Simulation summary

PBE0 predicts that P_{S} in ordered GaSe0.5S0.5 [P-6m2, No. 187] (1 in every 8 substituted) has a computed widest gap near the Fermi level of 1.554 eV and a computed gap between filled and empty levels of 0.000 eV.
HSE06@PBE predicts that Va_{S}^{0} (next to 1 Hg and 3 Zn) in ordered Hg0.5Zn0.5S [P63mc, No. 186] (simulation box of 32 atoms) has a computed widest gap near the Fermi level of 1.634 eV and a computed gap between filled and empty levels of 1.634 eV.
DFT-PBEsol gives the OsSnS (100) surface [Pmn21, No. 31] (4.6 Å thick film) a mean distance to the nearest neighbour of 2.379 Å, a distance between the film's outermost nuclei of 3.336 Å and a shortest distance between two atoms of 2.232 Å.
DFT-PBEsol gives Se substituting for P (8-fold site) in Sr3P4 [Cc] (1 in 16) a substitution energy of 0.17 eV.
DFT-PBEsol gives the zincblende GaBi (110) surface (9.0 Å thick film) a surface energy of 0.41 J/m².
DFT-PBEsol gives ordered Sc0.75In0.25N [R-3m, No. 166] a computed widest gap near the Fermi level of 0.593 eV and a computed gap between filled and empty levels of 0.593 eV.
PET-OMat-S (machine-learned potential) predicts that Cd5HgS3Te3 [P3m1, No. 156] has a shear modulus (Hill average) of 13.07 GPa, a Young's modulus (Hill average) of 35.43 GPa, an elastic constant C11 of 58.93 GPa, an elastic constant C12 of 33.58 GPa, an elastic constant C13 of 27.81 GPa and an elastic constant C33 of 71.86 GPa.
PBE+D3 predicts that the (11-20) surface of hexagonal La2O2S [P-3m1] (4.1 Å film) has an ionization potential of 4.53 eV.
DFT (LDA) predicts that the (001) surface of ZrGaH3 [Cmcm] (10.9 Å film) (remark: doubtful: the cells may differ in a second way, such as a distortion that only some of them made, so their differences needn't come from the stated change) has a density of states within about 0.2 eV of the Fermi level of 0.167 states/eV per atom.
PET-MAD-S 1.6 (machine-learned potential) gives the (11-20) surface of BAlAsBi [R3m] (7.9 Å film) a surface energy of 0.75 J/m².
HSE06@PBE gives ordered Sn0.25Ge0.25Si0.5O2 [P1, No. 1] a computed band gap of 4.88 eV.
SCAN predicts that CuBiOTe [P4/nmm, No. 129] has a density of states within about 0.4 eV of the Fermi level of 0.127 states/eV per atom.